DFT results

AlZnCu2Se4 (space group No. 121), Ga_Al defect, sublattice concentration 1/4 / SCAN+rVV10 / DOS within ~0.4 eV of E_F 0.489 states/eV per atom